Simulation summary

| formula | case | theory | remark | out-of-plane IR intensity per cell [km/mol] |
|---|---|---|---|---|
| amorphous SiO2 with a surface OH density of 4.1 nm⁻² | band of the O-H stretch of hydrogen-bonded OH bonded to Si (the lower in wavenumber of 2 such; one mode per cell) at the reacting site before the step O-H* + Si(nPr)(OMe)3 → O-Si(OMe)3* + C3H8, 1.5 nm² per periodic cell | PBEsol | not checked against measurements; one small patch, and a learned potential made the glass | 0.1 |